SrPd<sub>3</sub>O<sub>4</sub> in Pm-3n, #223 / DFT-r2SCAN / formation energy: -1.31 eV atom⁻¹